Computed values

TiO2 (I41/amd), H migration by the interstitial mechanism, anatase, charge +1
functional: hybrid DFT (HSE06)
migration barrier in the (0 0 1) plane: 0.51 eV

tetragonal HfO4Si (I41/amd), P-for-Si substitution complexed with a P-for-Si substitution
functional: hybrid DFT (HSE06)
remark: some electrons of P_Si–P_Si(-6) may be the host's own; P_Si–P_Si(-6) may not be converged; the host may rearrange around P_Si–P_Si(-6)
metastable charge-state transition level (5-/6-) referenced to the VBM: 6.19 eV
metastable charge-state transition level (5-/6-) under the CBM: 1.05 eV

cubic perovskite O3SiSr, C-for-O substitution
functional: hybrid DFT (HSE06)
remark: further charges may be stable
charge-state transition level (4+/0) referenced to the VBM: 2.13 eV
charge-state transition level (4+/0) under the CBM: 2.58 eV
charge-state transition level (0/-) referenced to the VBM: 3.44 eV
charge-state transition level (0/-) under the CBM: 1.28 eV
charge-state transition level (-/2-) referenced to the VBM: 4.24 eV
charge-state transition level (-/2-) under the CBM: 0.47 eV

C-type O3Y2, Be-for-Y substitution, 8a (0, 0, 0)
functional: r2SCAN with HSE06 band edges
FWHM at room temperature of the luminescence from electron capture by a centre of charge 0: 0.65 eV